First-principles data

NaThCuS<sub>3</sub> [Cmcm] by r2SCAN+D4+SOC (remark: doubtful: it includes the strain energy of another functional's geometry) → formation energy -1.65 eV/atom